1. RuCoPtSi6 (space group P3m1): r2SCAN average DOS within approximately ±0.2 eV of the Fermi level 0.331 states/eV per atom
2. RuIrO₄ (space group Cmmm), biaxial ε_∥ = -2.4%, (010) plane: LDA average DOS within approximately ±0.2 eV of the Fermi level 0.460 states/eV per atom, strain energy 31.07 meV/atom, avg. in-plane stress (+ = tension) -21.43 GPa
3. ordered MoS₀.₅Se₁.₅ (space group P3m1): LDA average DOS within approximately ±0.2 eV of the Fermi level 0.380 states/eV per atom
4. Sn₂GePb (space group Pmm2): WC average DOS within approximately ±0.2 eV of the Fermi level 0.151 states/eV per atom, Fermi velocity averaged over the Fermi surface 6.110 10⁵ m/s
5. SnSi₂CGe₂ (space group Imm2), biaxial ε_∥ = -1.2%, (001) plane: PBEsol average DOS within approximately ±0.2 eV of the Fermi level 0.245 states/eV per atom, strain energy 2.283 meV/atom, avg. in-plane stress (+ = tension) -1.573 GPa
6. CoNi₂Cu (space group P2/m), biaxial ε_∥ = -2.4%, (010) plane: PBEsol average DOS within approximately ±0.2 eV of the Fermi level 1.279 states/eV per atom, Fermi velocity averaged over the Fermi surface 2.410 10⁵ m/s, spin polarisation of the electronic states near the Fermi level -72.34 %, maximum spin magnetic moment on a single atom 1.683 μ_B, strain energy 18.30 meV/atom
7. WReS4 (space group P-6m2), at 2 GPa: rSCAN average DOS within approximately ±0.2 eV of the Fermi level 0.568 states/eV per atom
8. LiCNi₃ (space group Pm3̄m), lattice fixed to that of MgCNi₃: PBE average DOS within approximately ±0.2 eV of the Fermi level 0.850 states/eV per atom, spin polarisation of the electronic states near the Fermi level 24.42 %, maximum spin magnetic moment on a single atom 0.211 μ_B
9. AuIn₂Sn₂ (space group Aea2), biaxial ε_∥ = +3%, (001) plane: PBEsol (remark: doubtful) average DOS within approximately ±0.2 eV of the Fermi level 0.484 states/eV per atom, strain energy 7.211 meV/atom
10. V₂Co₃Cu₃ (space group C2/m), under uniaxial strain of -4.5% in the [001] direction: PBEsol average DOS within approximately ±0.2 eV of the Fermi level 0.632 states/eV per atom, strain energy 10.64 meV/atom
11. AgAu₂ (space group Immm), (001) in-plane biaxial strain of -4.5%, no out-of-plane cell relaxation: TPSS average DOS within approximately ±0.2 eV of the Fermi level 0.257 states/eV per atom, Fermi velocity averaged over the Fermi surface 12.36 10⁵ m/s
12. MnAuNiIn (space group F-43m), +3.38% shear strain between [110] and [001]: PBEsol average DOS within approximately ±0.2 eV of the Fermi level 0.568 states/eV per atom, Fermi velocity averaged over the Fermi surface 5.732 10⁵ m/s, spin polarisation of the electronic states near the Fermi level -29.67 %, maximum spin magnetic moment on a single atom 3.683 μ_B, strain energy 2.891 meV/atom, shear stress 1.752 GPa
13. InAl₂Bi₃ (space group P3m1), lattice fixed to that of InAl₂Sb₃: LDA (remark: doubtful) average DOS within approximately ±0.2 eV of the Fermi level 0.470 states/eV per atom
14. MgCuBi (space group F4̄3m), lattice fixed to that of MgNiBi: PBE average DOS within approximately ±0.2 eV of the Fermi level 0.177 states/eV per atom, Fermi velocity averaged over the Fermi surface 8.342 10⁵ m/s
15. MoReS₄, nanosheet: r2SCAN average DOS within approximately ±0.2 eV of the Fermi level 0.457 states/eV per atom
16. CoCu₂ (space group I4/mmm), (110) in-plane biaxial strain of +2%, no out-of-plane cell relaxation: WC average DOS within approximately ±0.2 eV of the Fermi level 0.827 states/eV per atom, Fermi velocity averaged over the Fermi surface 3.534 10⁵ m/s, spin polarisation of the electronic states near the Fermi level -61.67 %, maximum spin magnetic moment on a single atom 1.653 μ_B
17. VMoN₂ (space group P3̄m1): PBEsol average DOS within approximately ±0.2 eV of the Fermi level 0.464 states/eV per atom, Fermi velocity averaged over the Fermi surface 4.974 10⁵ m/s
18. ordered CoNiGe₀.₅Si₁.₅ (space group Pm), biaxial ε_∥ = -1.5%, (001) plane: vdW-DF average DOS within approximately ±0.2 eV of the Fermi level 0.408 states/eV per atom, strain energy 4.869 meV/atom, avg. in-plane stress (+ = tension) -4.086 GPa
19. CoZnO₂ (space group P3m1): PBEsol (remark: not the ground state; doubtful: the average over energy may be far from the value at the Fermi level itself, and can even change the other way) average DOS within approximately ±0.2 eV of the Fermi level 0.571 states/eV per atom
20. Sn3Ge7 (space group Cm): optB88-vdW average DOS within approximately ±0.2 eV of the Fermi level 0.090 states/eV per atom
21. CsCl-type VMn: vdW-DF-cx (remark: doubtful) average DOS within approximately ±0.2 eV of the Fermi level 0.348 states/eV per atom
22. RhPtAl₂ (space group C2/m), lattice fixed to that of RhCuAl₂: PBE average DOS within approximately ±0.2 eV of the Fermi level 0.522 states/eV per atom, Fermi velocity averaged over the Fermi surface 5.619 10⁵ m/s
23. Pt₅HgP (space group P4/mmm): AM05 average DOS within approximately ±0.2 eV of the Fermi level 0.453 states/eV per atom
24. NbSe2 (space group P63/mmc): PBE+D3(BJ) average DOS within approximately ±0.2 eV of the Fermi level 0.862 states/eV per atom